Compound; System; Theory; Remark; Quadrupole interaction constant C_Q of the ⁷¹Ga nucleus [MHz]
amorphous In-Ga-Zn-O (In:Ga:Zn = 5:1:6); "Ga atom (bonded to 4 O; 3.98 Å from the defect) at an O vacancy holding two H (charge +2; as one H on metal and a hydroxyl; the missing O was bonded to 2 In and 1 Ga; nearest metals Ga at 1.7 Å, In at 2.1 Å, Zn at 3.2 Å, In at 3.3 Å and Zn at 3.4 Å)"; LAK on r2SCAN geometries; "such values missed their lab check; a learned potential made the glass"; -12.8